- NbPd12Sn3 [P4/mmm], neutral Sn-on-Pd antisite (site 2 of 5), 32-atom cell: DFT (r2SCAN) mean radial displacement of the defect's first coordination shell (positive outward) -0.001 Å, largest host-atom relaxation distance 0.033 Å
- RhRuTe4 [P2_1/c], neutral point defect Rh_Ru, cell size N_atoms = 24: DFT (r2SCAN) mean radial displacement of the defect's first coordination shell (positive outward) 0.018 Å, largest host-atom relaxation distance 0.032 Å
- Cl2La2Pb [P-3m1], neutral point defect v_La, cell size N_atoms = 30: r2SCAN+D3(BJ) mean radial displacement of the defect's first coordination shell (positive outward) 0.025 Å, largest host-atom relaxation distance 0.167 Å
- AlAs6Ga6P [R3m], neutral point defect v_Ga (site 6 of 6), cell size N_atoms = 42: DFT (r2SCAN) mean radial displacement of the defect's first coordination shell (positive outward) -0.226 Å, largest host-atom relaxation distance 0.231 Å
- Pd6Au5Al [Immm], neutral Au vacancy (site 2 of 3), 24-atom cell: DFT (r2SCAN) mean radial displacement of the defect's first coordination shell (positive outward) -0.029 Å, largest host-atom relaxation distance 0.046 Å
- AsGa2In2P3 [Fmm2], neutral point defect v_As, cell size N_atoms = 32: DFT (r2SCAN) mean radial displacement of the defect's first coordination shell (positive outward) -0.145 Å, largest host-atom relaxation distance 0.518 Å
- Ag6Cu5Al [Amm2], neutral Ag vacancy (next to 8 Ag, 2 Al and 2 Cu), 36-atom cell: DFT (r2SCAN) mean radial displacement of the defect's first coordination shell (positive outward) -0.047 Å, largest host-atom relaxation distance 0.151 Å
- AsGe2La6Te3 [P-1], neutral point defect v_La (next to 2 As, 1 Ge and 3 Te), cell size N_atoms = 36: DFT (r2SCAN) mean radial displacement of the defect's first coordination shell (positive outward) 0.108 Å, largest host-atom relaxation distance 0.202 Å
- ScZrNi2 [Fm-3m], neutral Zr-on-Ni antisite, 32-atom cell: DFT (r2SCAN) mean radial displacement of the defect's first coordination shell (positive outward) 0.106 Å, largest host-atom relaxation distance 0.126 Å
- Al3Co6Ni2Rh [Fmmm], neutral point defect Rh_Co (next to 4 Al, 4 Co, 2 Ni and 2 Rh), cell size N_atoms = 36: DFT (r2SCAN) (remark: doubtful: the cells may differ in a second way, such as a distortion that only some of them made, so their differences needn't come from the stated change) mean radial displacement of the defect's first coordination shell (positive outward) 0.035 Å, largest host-atom relaxation distance 0.367 Å
- B2C2Mg [Pnnm], neutral point defect v_B, cell size N_atoms = 60: hybrid DFT (HSE06) mean radial displacement of the defect's first coordination shell (positive outward) 0.137 Å, largest host-atom relaxation distance 1.595 Å
- Y2Ni3ZnGa4 [P-4m2], neutral Ni-on-Y antisite, 30-atom cell: DFT (r2SCAN) mean radial displacement of the defect's first coordination shell (positive outward) -0.022 Å, largest host-atom relaxation distance 0.178 Å
- MgLa2Zn3In4 [P-4m2], neutral Zn-on-In antisite (site 1 of 3), 30-atom cell: DFT (r2SCAN) mean radial displacement of the defect's first coordination shell (positive outward) -0.143 Å, largest host-atom relaxation distance 0.147 Å
- AsGa3InSb3 [Pmm2], neutral point defect v_As, cell size N_atoms = 32: DFT (r2SCAN) mean radial displacement of the defect's first coordination shell (positive outward) -0.072 Å, largest host-atom relaxation distance 0.631 Å
- MgHg3Te4 [Pmn21], neutral Te vacancy (site 1 of 3), 32-atom cell: hybrid DFT (HSE06) mean radial displacement of the defect's first coordination shell (positive outward) -0.096 Å, largest host-atom relaxation distance 1.854 Å
- GeSbScSe4 [R3m], neutral point defect v_Se (next to 3 Ge), cell size N_atoms = 28: r2SCAN+rVV10 mean radial displacement of the defect's first coordination shell (positive outward) -0.129 Å, largest host-atom relaxation distance 0.132 Å